Calculations on a (100)-oriented MoGeSi surface (space group I4mm) (8.2 Å slab) with optB88-vdW yield a DOS within ~0.2 eV of E$_{F}$ of 0.660 states/eV per atom.
Calculations on a neutral Nb vacancy (site 1 of 2) in TaNb4N5 (space group P-6m2) (40-atom cell, from the pure elements) with DFT (PBEsol) yield a defect formation energy of 3.97 eV.